First-principles data

* Co2PtNi (P4/mmm), -1.6% biaxial strain in the (001) plane: DFT (PBEsol) computed bandgap energy 0.00 eV
* NbRu3 (I4/mmm), [001] axis strained by -3.6%, remaining dimensions unchanged: optB88-vdW computed bandgap energy 0.00 eV; vs observed: unstrained NbRu3 (phase not stated): band gap = 0 eV (a metal, no gap)
* Ba2TlSbO6 (Fm-3m): DFT (r2SCAN) (remark: doubtful: the gap is so narrow that the bands may be crossed or inverted) computed bandgap energy 0.13 eV
* Ba3Ge2Si2 (Immm), +0.75% biaxial strain parallel to (001): DFT (PBEsol) computed bandgap energy 0.00 eV
* CuPtSr2 (P63/mmc), -1.5% biaxial strain parallel to (0001): DFT (r2SCAN) computed bandgap energy 0.00 eV
* AuF6V (R-3), [0001] axis strained by +3%, remaining dimensions unchanged: DFT (PBEsol) computed bandgap energy 0.63 eV
* FeINaO6 (P312), P = 5 GPa: M08-SO computed bandgap energy 6.00 eV
* C8H14O4 (P1), P = 1 GPa: DFT (LDA) computed bandgap energy 4.87 eV
* CoFe2Mn (I4/mmm): DFT (r2SCAN) computed bandgap energy 0.00 eV
* ordered SrPb2O2Br0.5Cl1.5 (P1): r²SCANh computed bandgap energy 3.38 eV
* AuOs2Y3 (P4/mmm): HSEsol computed bandgap energy 0.00 eV
* HfS2 (Fd-3m): TASK computed bandgap energy 1.40 eV; vs observed: HfS2 (phase not stated): band gap = 2.0 eV (bulk)